Simulation summary

Calculations on the initial uptake of bis(ethylcyclopentadienyl)ruthenium after the inhibitor aniline (100 Pa; a full layer wherever it stays) on bare WC(0001), ending in W versus methylated amorphous SiO2 (a model of SiOCH), with 2.8 Si-CH3 and 1.4 OH per nm² (precursor at 10 Pa) with transition-state theory on optB88-vdW//r2SCAN+rVV10 (no better than guessing on published processes) (remark: r2SCAN+rVV10 missed its lab check on sticking probabilities; first steps on ideal surfaces, not a film's selectivity; one patch of a glass that a learned potential made; the limits are for a further step that takes 1 s or no time; the slab may have a lower form; this approach missed its lab check on selectivity; uptake on SiOCH is rough; uptake on WC(0001) may be too high) yield a lower limit of log10 of the uptake rate on WC(0001) over that on SiOCH at 150 °C of 6.0 and an upper bound on log10(r_WC(0001)/r_SiOCH) at 150 °C of 9.7.